Calculated properties

Formula	Symmetry	Case	Method	Remark	Surface energy [J/m²]
cubic MgLaCuZn	F4̄3m	(110) face, d_slab = 7.3 Å	DFT (PBEsol)	-	1.04
tetragonal AuSn₅Sb₄	I4/mmm	(100) face, d_slab = 6.4 Å	SG4	doubtful: it includes the strain energy of another functional's geometry	0.58